| formula | theory | remark | E$_{m}$ of the In–vacancy complex on Ru sites [eV] |
|---|---|---|---|
| In diffusion in bulk hcp Ru | RPBE | the same calculation in r2SCAN missed its lab check | 2.29 |